Computed values

HfTiMoZn (P4mm, no. 99) / r2SCAN / N(EF) including spin-orbit coupling: 0.86 per eV per atom
La5Ir2 (C2/c, no. 15) / r2SCAN / N(EF) including spin-orbit coupling: 1.00 per eV per atom / atomization energy per atom with SOC: 5.17 eV atom⁻¹
Ba2AuIn3 (Cm) / r2SCAN / N(EF) including spin-orbit coupling: 0.65 per eV per atom
Fe2IrGa (F-43m, no. 216) / r2SCAN / N(EF) including spin-orbit coupling: 0.61 per eV per atom
BaPdPtGe2 (I-4m2, no. 119) / r2SCAN / N(EF) including spin-orbit coupling: 0.53 per eV per atom
Fe2Pt3Cu2 (Cmmm) / r2SCAN / N(EF) including spin-orbit coupling: 0.57 per eV per atom / atomization energy per atom with SOC: 4.82 eV atom⁻¹
Sr2Ca3Au2 (C2/m) / r2SCAN / N(EF) including spin-orbit coupling: 0.75 per eV per atom
Ru2ZrSn (P4/mmm, no. 123) / r2SCAN / N(EF) including spin-orbit coupling: 0.09 per eV per atom
V3W3Al (P-1, no. 2) / r2SCAN / N(EF) including spin-orbit coupling: 0.84 per eV per atom / atomization energy per atom with SOC: 5.81 eV atom⁻¹
La2PtGe (P2_1/m, no. 11) / r2SCAN / N(EF) including spin-orbit coupling: 0.31 per eV per atom
Sr6PdBi2 (P-62m, no. 189) / r2SCAN+rVV10 / N(EF) including spin-orbit coupling: 0.37 per eV per atom
Rh6IrPt (P4/mmm, no. 123) / r2SCAN / N(EF) including spin-orbit coupling: 1.16 per eV per atom / atomization energy per atom with SOC: 5.42 eV atom⁻¹
Sc5Ru6Sb (Immm, no. 71) / r2SCAN / N(EF) including spin-orbit coupling: 0.48 per eV per atom
La6Ir2PtN (P2_1/c, no. 14) / r2SCAN / N(EF) including spin-orbit coupling: 0.76 per eV per atom / atomization energy per atom with SOC: 5.47 eV atom⁻¹
Nb4W2Mo3 (P-3m1, no. 164) / r2SCAN / N(EF) including spin-orbit coupling: 0.51 per eV per atom
RhIrPt (P3m1, no. 156) / r2SCAN / N(EF) including spin-orbit coupling: 1.26 per eV per atom / atomization energy per atom with SOC: 5.59 eV atom⁻¹
Sr3Au2Zn2Sb4 (P-3m1, no. 164) / r2SCAN+rVV10 / N(EF) including spin-orbit coupling: 0.04 per eV per atom
Hf2CuAl3 (Cm, no. 8) / r2SCAN / N(EF) including spin-orbit coupling: 0.35 per eV per atom / atomization energy per atom with SOC: 4.90 eV atom⁻¹
Hf2GeSi (P2_1/m, no. 11) / r2SCAN / N(EF) including spin-orbit coupling: 0.15 per eV per atom
Ag2AuZn8 (C2/m) / r2SCAN / N(EF) including spin-orbit coupling: 0.24 per eV per atom
YMg2Sn3 (Cmmm) / r2SCAN / N(EF) including spin-orbit coupling: 0.40 per eV per atom
In4Sn3Bi2 (C2/m, no. 12) / r2SCAN+rVV10 / N(EF) including spin-orbit coupling: 0.47 per eV per atom
HfTi4Ru (C2/m, no. 12) / r2SCAN / N(EF) including spin-orbit coupling: 0.79 per eV per atom / atomization energy per atom with SOC: 5.40 eV atom⁻¹
Dy7Ir2Te2 (Imm2, no. 44) / r2SCAN / N(EF) including spin-orbit coupling: 0.60 per eV per atom